First-principles data

When C6H8N2O2 [P21/c] (at 1 GPa) is calculated with HSE06+D3, the longest distance from C to its first shell of neighbours is 1.473 Å and the change in volume is -6.157 %.
When C16H4F6P2Se2 [P-1] (at 3 GPa) is calculated with HSE06+D3, the longest distance from C to its first shell of neighbours is 1.453 Å and the change in volume is -14.69 %.
When C6H4BCl3N2Se [C2/m] (at 4.5 GPa) is calculated with r2SCAN+D3(BJ), the longest distance from C to its first shell of neighbours is 1.435 Å and the change in volume is -17.34 %.
We ran r2SCAN+rVV10 on CSe₂ [Cmce] (at 4.5 GPa) and found that its longest distance from C to its first shell of neighbours is 1.691 Å and its change in volume is -22.63 %.
When C₄H₃N₃ [Pc] (at 6 GPa) is calculated with r2SCAN+D3(BJ), the longest distance from C to its first shell of neighbours is 1.395 Å and the change in volume is -20.17 %.
We ran r²SCAN on WMoC [Pca2₁] (-1.6% uniaxial strain along [001]) and found that its longest distance from C to its first shell of neighbours is 2.130 Å and its mean transverse strain is 0.486 %.
When C₉H₅N [P-1] (at 1 GPa) is calculated with r2SCAN+D3(BJ), the longest distance from C to its first shell of neighbours is 1.408 Å and the change in volume is -7.666 %.
We ran r2SCAN+D3(BJ) on C₄S₆ [P2₁/c] (at 3 GPa) and found that its longest distance from C to its first shell of neighbours is 1.753 Å and its change in volume is -13.29 %.
We ran r2SCAN+D3(BJ) on C10H18Br2N4S2Sn [P-1] (at 2 GPa) and found that its longest distance from C to its first shell of neighbours is 1.348 Å and its change in volume is -10.99 %.
We ran HSE06+D3 on C₈H₆N₂S₆ [P2₁/c] (at 0.5 GPa) and found that its longest distance from C to its first shell of neighbours is 1.451 Å and its change in volume is -4.724 %.
We ran r²SCAN on Co2C [Pnnm] (+0.8% uniaxial strain along [001]) and found that its longest distance from C to its first shell of neighbours is 1.893 Å and its mean transverse strain is -0.258 %.
When C12H16NiO2S8 [P-1] is calculated with r2SCAN+D3(BJ), the longest distance from C to its first shell of neighbours is 1.393 Å.
When V₃PbC [Cmcm] (at 16 GPa) is calculated with r²SCAN, the longest distance from C to its first shell of neighbours is 1.989 Å and the change in volume is -9.034 %.
When C₁₀H₆F₆N₂O₂ [P-1] is calculated with r2SCAN+D3(BJ), the longest distance from C to its first shell of neighbours is 1.411 Å.
We ran r2SCAN+D3(BJ) on C₁₆H₁₀HgN₄O₂ [P-1] (at 1.5 GPa) and found that its longest distance from C to its first shell of neighbours is 1.455 Å and its change in volume is -7.479 %.
When C6H6N2O2Te [P-1] (at 2 GPa) is calculated with r2SCAN+D3(BJ), the longest distance from C to its first shell of neighbours is 1.457 Å and the change in volume is -11.36 %.
We ran rVV10 on C₁₇H₁₅NO₄ [P1] (+2% biaxial strain in the (001) plane, other dimensions held) (remark: doubtful: the result may have an error that comes from the set-up or the analysis) and found that its longest distance from C to its first shell of neighbours is 1.522 Å.
When Sn₄Si₉C [Cm] (-1.6% uniaxial strain along [001]) is calculated with r²SCAN, the longest distance from C to its first shell of neighbours is 2.176 Å and the mean transverse strain is 0.324 %.
We ran r2SCAN+D3(BJ) on C₁₈H₁₂Br₄ [P-1] (at 4 GPa) and found that its longest distance from C to its first shell of neighbours is 1.431 Å and its change in volume is -18.16 %.
We ran HSE06+D3 on C8H10N2O6 [P1] (at 1.5 GPa) and found that its longest distance from C to its first shell of neighbours is 1.315 Å and its change in volume is -7.609 %.
When U₄B₃C₅ [Pmm2] (+3.6% uniaxial strain along [100]) is calculated with r²SCAN, the longest distance from C to its first shell of neighbours is 1.574 Å and the mean transverse strain is -0.874 %.
When CS₂ [Pbcn] (at 2 GPa) is calculated with HSE06+D3, the longest distance from C to its first shell of neighbours is 1.539 Å and the change in volume is -23.59 %.
We ran r2SCAN+D3(BJ) on C₅H₁₃N₃O₃ [P-1] and found that its longest distance from C to its first shell of neighbours is 1.315 Å.
When C₃₀H₁₂O₄ [P-1] (at 8 GPa) is calculated with rVV10, the longest distance from C to its first shell of neighbours is 1.444 Å and the change in volume is -19.33 %.